DFT results

Formula & Space group & Case & Theory & Remark & Pairing energy (Fermi level at the host's own trapped hole's level, positive = bound) [eV] \\
\hline
HfO$_2$ & Pca2$_1$ & Mg$_\text{Hf}$–Sr$_\text{Hf}$ center & HSE06 hybrid DFT & the host may rearrange around Mg_Hf–Sr_Hf(0); the host may rearrange around Mg_Hf(+1); the host may rearrange around Sr_Hf(+2) & 0.73 \\